CCSD(T)//ωB97X-D3(BJ) run on gas-phase DEA reaction HfBr4 + e⁻ → HfBr3⁻ + Br (remark: not checked against measurements) finished: thermochemical threshold Eth(0 K) = 3.00 eV
PBE0-D3(BJ)//ωB97X-D3(BJ) run on gas-phase DEA channel Mo(NH2)2 + e⁻ → Mo(NH2) + NH2⁻ (remark: not checked against measurements; a structure keeps a stray imaginary mode) finished: thermochemical threshold Eth(0 K) = 2.99 eV
ωB97M-V//ωB97X-D3(BJ) run on gas-phase dissociative ionization e⁻ + BCl3(OMe2) → BCl3⁺ + Me2O + 2 e⁻ (remark: not checked against measurements) finished: thermochemical threshold Eth(0 K) = 11.96 eV
PBE0-D3(BJ)//ωB97X-D3(BJ) run on F-atom loss on electron ionization of gaseous CF3CH2CF3 (products: CF3CH2CF2⁺ + F + 2 e⁻), parent molecule: 1,1,1,3,3,3-hexafluoropropane finished: thermochemical threshold Eth(0 K) = 13.48 eV
B2GP-PLYP-D3(BJ)//ωB97X-D3(BJ) run on polar dissociation of an isolated TiCl3(NSi2H6) molecule by electron impact to isomerized TiCl2(NSi2H6)⁺ and Cl⁻ (remark: not checked against measurements) finished: thermochemical threshold Eth(0 K) = 7.82 eV
CCSD(T)//ωB97X-D3(BJ) run on the gas-phase dissociative electron attachment e⁻ + CHBr → CH + Br⁻ (remark: not checked against measurements; a ground state's spin is unsure; spin-contaminated) finished: thermochemical threshold Eth(0 K) = 0.01 eV
r2SCAN-D4//ωB97X-D3(BJ) run on gas-phase dissociative electron attachment e⁻ + SiEtF3 → SiF3⁻ + C2H5 (remark: not checked against measurements) finished: thermochemical threshold Eth(0 K) = 1.67 eV
r2SCAN-D4//ωB97X-D3(BJ) run on dissociative ionization of gaseous SeH(SiH3) by electron impact to give SeH + SiH3⁺ + 2 e⁻ (remark: not checked against measurements) finished: thermochemical threshold Eth(0 K) = 11.45 eV
ωB97M-V//ωB97X-D3(BJ) run on the gas-phase ion-pair formation e⁻ + SiH2Br → SiHBr⁺ + H⁻ + e⁻ (remark: not checked against measurements) finished: thermochemical threshold Eth(0 K) = 10.62 eV
CCSD(T)//ωB97X-D3(BJ) run on the gas-phase dissociative ionization e⁻ + InEtCl → InEt + Cl⁺ + 2 e⁻ (remark: not checked against measurements) finished: thermochemical threshold Eth(0 K) = 15.71 eV
ωB97M-V//ωB97X-D3(BJ) run on gas-phase ion-pair formation e⁻ + BH2Me → BH2⁺ + CH3⁻ + e⁻ (remark: not checked against measurements) finished: thermochemical threshold Eth(0 K) = 12.68 eV
r2SCAN-D4//ωB97X-D3(BJ) run on the gas-phase ion-pair formation e⁻ + CH2ClCH2Cl → CH2Cl⁺ + CH2Cl⁻ + e⁻, parent molecule: 1,2-dichloroethane (remark: not checked against measurements) finished: thermochemical threshold Eth(0 K) = 11.78 eV
B2GP-PLYP-D3(BJ)//ωB97X-D3(BJ) run on Cl-atom loss on electron ionization of gaseous Al(SiH3)Cl (products: Al(SiH3)⁺ + Cl + 2 e⁻) (remark: not checked against measurements) finished: thermochemical threshold Eth(0 K) = 11.07 eV
PBE0-D3(BJ)//ωB97X-D3(BJ) run on dissociative attachment (e + Ir(PF3) → PF3⁻ + Ir, gas phase) (remark: not checked against measurements; includes a large, rough spin-orbit shift) finished: thermochemical threshold Eth(0 K) = 2.77 eV
r2SCAN-D4//ωB97X-D3(BJ) run on gas-phase dissociative ionization e⁻ + IrCp(thf) → IrCp + THF⁺ + 2 e⁻, thf: tetrahydrofuran (remark: not checked against measurements; a ground state's spin is unsure) finished: thermochemical threshold Eth(0 K) = 10.15 eV
B2GP-PLYP-D3(BJ)//ωB97X-D3(BJ) run on gas-phase DEA channel SnF(NH2) + e⁻ → SnF + NH2⁻ (remark: not checked against measurements) finished: thermochemical threshold Eth(0 K) = 2.69 eV